Task: estimate the r2SCAN result for AgSnF6 in P-1.
Answer: energy to give off F2 2.96 eV per molecule and mass that the first step gives off as F2 5.6 %

Q: What does r²SCAN+D4 give for Hg₂AuS₂F in P2₁?
A: The magnetic moment is 0.00 μB per atom.

Task: estimate the r2SCAN result for LiPO₃ in Aem2.
Answer: electronic permittivity by r2SCAN 2.29

Q: What does PBEsol+DMFT at 600 K, paramagnetic give for LiNi3Ga2O8 in R-3m (double counting: following, kelvin: 600)?
A: The paramagnet's gap by DMFT is 0.0 eV and the largest instantaneous local moment along one axis by DMFT is 1.35 μB.

Q: What does PBE give for SrPtAl₄Si₂ in P4/mmm?
A: The density is 4.90 g/cm³, the cohesive energy is 4.31 eV/atom and the states at Fermi level is 0.26 per eV per atom.

Q: What does r²SCAN with independent particles and HSE06's gap, where absorption reaches 1 per μm give for Li2C2O4 in P-1 (gap: HSE06, wavelength: 589, thickness: 500) (remark: by direct transitions alone, 0.36 eV above the indirect gap)?
A: The photon energy at which absorption reaches 1 per μm is 5.48 eV.

Task: estimate the r²SCANh result for CsInSe₂ in Immm.
Answer: formation energy -1.13 eV per atom

Q: What does r²SCAN+rVV10 give for KF₂ in I4/mmm?
A: The volume is 16.8 Å³ per atom.

Task: estimate the r2SCAN result for Ag₅Fe₃In₂S₁₀ in Pm.
Answer: formation energy -0.47 eV per atom

Q: What does r2SCAN give for Sr₂MgIrO₆ in C2/m?
A: The volume is 12.3 Å³ per atom.

Q: What does r²SCAN+U give for La3FeO5 in Pmmm?
A: The density is 5.84 g/cm³ and the energy above competing phases is 234 meV/atom.

Task: estimate the r2SCAN result for Li2Co4O5 in I-4m2.
Answer: density 4.75 g/cm³, energy above competing phases 172 meV/atom and cohesive energy 4.62 eV/atom

Task: estimate the r2SCAN result for α-PbO2-type SnO2 in Pbcn.
Answer: formation energy -1.85 eV per atom
Measurements on SnO2 (P42/mnm) find a formation enthalpy of -580.8 kJ/mol (298 K, combustion calorimetry).

Q: What does r2SCAN give for FeU₂N₂ in I4/mmm?
A: The magnetic moment is 0.59 μB per atom.

Q: What does r²SCAN+rVV10 give for SnGeSi2S8 in P-4?
A: The magnetic moment is 0.00 μB per atom.

Q: What does r2SCAN give for Ta₃NbGa₂C₂ in P3m1?
A: The magnetic moment is 0.00 μB per atom.